DFT results

LDA run on SnMoS2Te2 [P-6m2] finished: atomic volume = 22 Å³ per atom
MACE-MPA-0 (machine-learned potential) run on RuFeCoGa [F-43m] (remark: without LO-TO splitting) finished: highest optical phonon frequency at Γ = 217 cm⁻¹
r2SCAN+D3(BJ) run on CaMgTi₄O₁₀ [Amm2] finished: directionally averaged hole effective mass (harmonic mean) = 2.425 m₀
HSE06 run on Mg₂Mn₂S₃Se [R3m] (remark: not the ground state) finished: calculated band gap = 2.2 eV
r2SCAN-L run on Co2AgAl4 [R-3m], no spin finished: calculated band gap = 0.0 eV
r2SCAN run on Cs2MoBr5I [I4mm], -2.25% biaxial strain in the (001) plane, other dimensions held finished: density of states within about 0.2 eV of the Fermi energy = 0.616 states/eV per atom, DOS spin polarization near EF = 100 %, largest atomic spin magnetic moment = 1.800 μ_B
r2SCAN+D3(BJ) run on C₃H₃BrN₂S₃ [P2₁/m] finished: atomic volume = 16 Å³ per atom
r2SCAN run on Zr₃CrSe₆ [R-3] finished: cell length a = 6.501 Å, unit-cell parameter c = 19.15 Å, D_calc = 5.681 g/cm^3, average nearest-neighbour interatomic distance = 2.669 Å